DFT results

- Zr8Pt2AgAu in I4/mmm, no. 139, -1.6% biaxial strain in the (100) plane: r2SCAN meta-GGA lowest optical phonon at the zone centre (negative if imaginary) 37.62 cm⁻¹
- α-Ti in P63/mmc, -1.6% uniaxial strain along [1-100]: GFN1-xTB (tight binding) energy relative to the unstrained cell 2.069 meV/atom, uniaxial stress, positive in tension -2.751 GPa